[PET-MAD-S 1.6 (machine-learned potential)] Rh2PdSb [I4/mmm]: shear modulus (Hill average) = 52.96 GPa, Young's modulus (Hill average) = 144.6 GPa, elastic constant C11 = 227.9 GPa, elastic constant C12 = 129.0 GPa, elastic constant C13 = 167.9 GPa, elastic constant C33 = 239.2 GPa
[DFT-HSE06] ordered Mg0.2Cd0.4Hg0.4Te [I-4m2]: theoretical smallest direct gap = 1.011 eV